DFT results

[DFT-r2SCAN] TiTaC2 (P2/m, no. 10), -0.75% strain applied along the [001] axis: density of states within about 0.4 eV of the Fermi level = 0.271 states/eV per atom, energy relative to the unstrained cell = 0.950 meV/atom, uniaxial stress, positive in tension = -3.798 GPa
[DFT-PBE] perovskite SrTaNO2 (I4/mcm, no. 140), biaxial ε_∥ = +4.5%, (100) plane: theoretical smallest direct gap = 1.029 eV [experimental value: unstrained SrTaNO2 (perovskite, I4/mcm): band gap = 2.2 eV]
[DFT-r2SCAN] SiGe7 (Amm2, no. 38), uniaxially strained by +2% along [010], zero transverse strain: energy relative to the unstrained cell = 4.446 meV/atom, uniaxial stress, positive in tension = 3.005 GPa
[SevenNet-l3i5 (machine-learned potential)] B2AlSb3 (Imm2): bulk modulus = 64 GPa